Calculated properties

HSE06 ΔSCF on r2SCAN geometries predicts that gallium-site niobium (NbGa) in indium gallium zinc oxide InGaZnO4 in P2/m, no. 10 (Ga and Zn ordered in rows, charge +2, atom: Ga with 4 O at 1.85 to 1.90 Å, 3.3 Å from the defect) (remark: such values missed their lab check, which had only other elements) has an E_B(Ga 2p) − E_B(Ga 2p, perfect crystal) of 0.92 eV.